Calculated properties

With PBEsol, we obtain for a (11-20)-oriented surface of trigonal Li2SnN2 (P-3m1) (slab thickness = 9.8 Å) a surface energy of 1.54 J/m². With SevenNet-l3i5 (machine-learned potential), we obtain for a (110)-oriented surface of orthorhombic strontium carbonate (Pnma) (slab thickness = 5.6 Å) a surface energy of 0.49 J/m². With PBE, we obtain for a (101)-oriented surface of fct iron platinum (slab thickness = 8.7 Å) (remark: doubtful: it includes the strain energy of another functional's geometry) a surface energy of 1.93 J/m². With PBEsol, we obtain for a (100)-oriented surface of tetragonal LaRhSi3 (I4mm) (slab thickness = 8.5 Å) a surface energy of 1.36 J/m². With LDA, we obtain for a (11-20)-oriented surface of trigonal NiZnSn2 (P-3m1) (slab thickness = 8.3 Å) (remark: doubtful: it includes the strain energy of another functional's geometry) a surface energy of 1.12 J/m². With PBE, we obtain for the (010) surface of monoclinic ZrO2 (P21/c) (5.2 Å film) (remark: doubtful: it includes the strain energy of another functional's geometry) a surface energy of 2.18 J/m². As measured, ZrO2 (monoclinic, P21/c) has a mean surface energy of 1.9 J/m² (surface enthalpy, derived from calorimetric data). Calculations on the (11-20) surface of TaMoC2 (P-6m2) (5.9 Å film) with PET-MAD-S 1.6 (machine-learned potential) yield a surface energy of 3.25 J/m². Calculations on a (100)-oriented surface of tetragonal NbGeSb (P4/nmm) (slab thickness = 5.5 Å) with PBE (remark: doubtful: it includes the strain energy of another functional's geometry) yield a surface energy of 1.49 J/m². With PET-OMAD-S (machine-learned potential), we obtain for the (010) surface of Zn4S3Se (Cm) (7.7 Å film) a surface energy of 0.41 J/m². Calculations on the (11-20) surface of nickeline (NiAs) (P63/mmc) (9.1 Å film) with PBEsol (remark: doubtful: it includes the strain energy of another functional's geometry) yield a surface energy of 1.11 J/m². With AM05, we obtain for a (11-20)-oriented surface of 2H-AuAlO2 (slab thickness = 5.9 Å) (remark: doubtful: it includes the strain energy of another functional's geometry) a surface energy of 1.68 J/m². Calculations on a (010)-oriented surface of monoclinic BaNCSCl (P21/m) (slab thickness = 4.6 Å) with PBEsol yield a surface energy of 0.21 J/m². With PBE, we obtain for the (11-20) surface of Ga2AlP2Sb (P3m1) (8.1 Å film) a surface energy of 0.52 J/m². With PBE, we obtain for a (110)-oriented surface of cubic BeFeNiSi (F-43m) (slab thickness = 3.8 Å) (remark: doubtful: it includes the strain energy of another functional's geometry) a surface energy of 2.50 J/m². Calculations on a (110)-oriented surface of orthorhombic ScInAl2N4 (Imma) (slab thickness = 8.7 Å) with PBEsol yield a surface energy of 1.09 J/m². Calculations on the (110) surface of CoFe (Pm-3m) (7.8 Å film) with LDA yield a surface energy of 2.81 J/m². Calculations on a (100)-oriented surface of tetragonal BaSrHf2O6 (I-42m) (slab thickness = 8.8 Å) with vdW-DF-C09 (remark: doubtful: it includes the strain energy of another functional's geometry) yield a surface energy of 1.61 J/m². With revPBE, we obtain for the (111) surface of Ru (Fm-3m) (10.9 Å film) (remark: doubtful: it includes the strain energy of another functional's geometry) a surface energy of 2.16 J/m². With PBEsol, we obtain for the (11-20) surface of CaInAlO4 (R3m) (8.5 Å film) a surface energy of 0.73 J/m². Calculations on a (010)-oriented surface of orthorhombic ordered Hf0.5Zr0.5C (Pmmn) (slab thickness = 9.3 Å) with PET-OMat-S (machine-learned potential) yield a surface energy of 1.66 J/m². With PBEsol, we obtain for a (100)-oriented surface of tetragonal iron(II) tantalate (P42/mnm) (slab thickness = 7.2 Å) a surface energy of 1.13 J/m². With rigid-ion Morse (force field), we obtain for a (100)-oriented surface of cassiterite (tin dioxide) (slab thickness = 12.0 Å) a surface energy of 2.20 J/m². Calculations on a (11-20)-oriented surface of rhombohedral ordered AlP0.5Sb0.5 (R3m) (slab thickness = 8.3 Å) with PBE yield a surface energy of 0.53 J/m². Calculations on the (010) surface of Pb6S5Se (C2/m) (6.3 Å film) with PBEsol yield a surface energy of 0.65 J/m². Calculations on a (001)-oriented surface of orthorhombic Ba2CuO3 (Immm) (slab thickness = 12.9 Å) with r²SCAN (remark: doubtful: it includes the strain energy of another functional's geometry) yield a surface energy of 0.45 J/m². Calculations on a (110)-oriented surface of tetragonal WGeSi (I4mm) (slab thickness = 4.6 Å) with PET-OMat-S (machine-learned potential) yield a surface energy of 1.72 J/m². Calculations on a (110)-oriented surface of cubic CoTi (Pm-3m) (slab thickness = 6.2 Å) with LDA (remark: doubtful) yield a surface energy of 2.15 J/m². Calculations on a (10-10)-oriented surface of hexagonal MoAl5 (P6322) (slab thickness = 12.7 Å) with PET-OMat-S (machine-learned potential) yield a surface energy of 1.91 J/m². With LDA, we obtain for the (001) surface of Ni2GeSi (P21/m) (17.3 Å film) (remark: doubtful: it includes the strain energy of another functional's geometry) a surface energy of 1.73 J/m². Calculations on a (010)-oriented surface of orthorhombic SnSi2CGe2 (Imm2) (slab thickness = 7.7 Å) with LDA yield a surface energy of 1.22 J/m². Calculations on a (11-20)-oriented surface of trigonal HfWC (P3m1) (slab thickness = 7.7 Å) with PBEsol yield a surface energy of 3.23 J/m². With WC, we obtain for a (100)-oriented surface of tetragonal BaAl4 (I4/mmm) (slab thickness = 9.0 Å) (remark: doubtful: it includes the strain energy of another functional's geometry) a surface energy of 0.95 J/m².